First-principles data

| Compound | Symmetry | System | Functional | Remark | Result | expt. |
|---|---|---|---|---|---|---|
| Tl₂GeClBr₃ | Immm | - | DFT-r2SCAN | - | hole mass (harmonic mean over directions) 0.145 m_e | - |
| low cristobalite (SiO₂) | - | +3% strain along [001], no Poisson relaxation | DFT-r2SCAN | - | calculated band gap 6.3 eV | unstrained SiO2 (phase not stated): band gap = 9.0 eV (300 K) |
| Hf₃ZnN | Pm-3m | - | MACE-MPA-0 (machine-learned potential) | - | volume 17 Å³/atom | - |
| Pb₂Br₂ICl | Pm | - | rVV10 | doubtful: the cell and its end members may not have kept one structure | energy of mixing from PbBrI and PbBrCl in the P21/m structure 20.63 meV/atom | - |
| Ca₃Al | Pm-3m | - | vdW-DF3-opt1 | - | volume 30 Å³/atom | - |
| Ca₂VAsO₇ | Cm | +1% strain along [100], no Poisson relaxation | DFT-PBEsol | without LO-TO splitting | highest zone-center phonon 907 cm-1 | - |
| Mg₄Se₃O | P-43m | - | DFT-HSE06 | - | volume 22 Å³/atom | - |
| Pd₂AgGa | P4/mmm | - | DFT (LDA) | - | density of states within about 0.2 eV of the Fermi level 0.289 states/eV per atom; mean Fermi velocity 8.728 10⁵ m/s | - |
| La₂YCuO₆ | P2/m | - | DFT-PBEsol | - | hole mass (harmonic mean over directions) 2.299 m_e; highest zone-centre vibration of the computed cell 634.9 cm⁻¹ | - |
| MgAg2SiS4 | I-42m | - | PET-OMat-S+D3(BJ) (machine-learned potential) | - | formation energy -0.7 eV/atom | - |
| Ca2FeO3 | Immm | - | DFT-PBEsol | doubtful | largest spin moment on one atom 2.262 μB | - |
| Mg₄N₂BrI | R-3m | - | DFT (LDA) | - | hole mass (harmonic mean over directions) 0.328 m_e | - |
| V₂Re | P-3m1 | - | PET-MAD-S 1.6 (machine-learned potential) | without LO-TO splitting | highest zone-center phonon 249 cm-1 | - |
| hexagonal HfB₂ | - | -1.5% [11-20] uniaxial strain | PET-OMAD-S (machine-learned potential) | without LO-TO splitting | highest zone-center phonon 801 cm-1 | - |
| HgPbSe₂ | P-4m2 | - | PET-OMAD-S (machine-learned potential) | - | highest zone-centre vibration of the computed cell 153.9 cm⁻¹; energy of mixing from HgSe and PbSe in the F-43m structure 21.99 meV/atom | - |
| GaAlAsSb | P3m1 | pressurized to 8 GPa | DFT-r2SCAN | - | change in volume -9.599 % | - |